amorphous SiO2 surface at a coverage of 4.1 Si-CH3 groups per nm², C atom (in C5H8O2; bonded to H and 2 C, and to C of the surface) of reacted acetylacetone (enol) (turned into C6H11O2 (with CH3 from the slab, on Si)), coverage 0.69 per nm²; r2SCAN ΔSCF on r2SCAN+rVV10 geometries (remark: its lab check passed, but had no case like this; one small patch, and a learned potential made the glass; other products may be lower); C 1s core-level binding energy (CLBE, from the surface's pre-adsorption vacuum level, aligned to one measured peak): 289.57 eV